amorphous InGaZnO_x (In/Ga/Zn molar ratio 5/1/3), In atom (bonded to 6 O; 2.61 Å from the defect) at two interstitial H from a split H2 (charge 0; as one H on metal and a hydroxyl; the metals nearest to either H are Zn at 1.7 Å, Zn at 2.0 Å, In at 2.5 Å, In at 2.6 Å and In at 2.6 Å) by LAK on r2SCAN geometries (remark: such values missed their lab check, which had only other elements; a learned potential made the glass; the sign means little, as η is near 1) -> QCC C_Q for In-115 159 MHz